tetragonal CoMnTe2 [P-4m2, no. 115] was studied in r2SCAN+rVV10, where its E_exf equals 21.6 meV/Å^2, its exfoliation energy per atom equals 87 meV atom⁻¹, its N(EF) of the monolayer equals 0.37 per eV per atom, its vacuum potential jump across the isolated layer equals 0.11 eV and its out-of-plane distance between a layer's outermost nuclei equals 3.42 Å.
Y2Ge2O7 [P43212] was studied in r²SCAN, where its E_form equals -2.85 eV per atom.
An iron atom occupying a lithium lattice site in tetragonal Li8N2Se [I4_1md, no. 109] (site 4a at 0 0 0.42) was studied in r2SCAN with HSE06 band edges, where its emission bandwidth at room temperature for hole capture by a center of charge 0 equals 0.48 eV.
Within r²SCAN, the (110) surface of Sc4SeS3 [Cmmm] (ending in half a plane of SeS over 2 Sc) is found to have an average surface stress (fxx + fyy)/2 (positive in tension) of 1.7 N/m.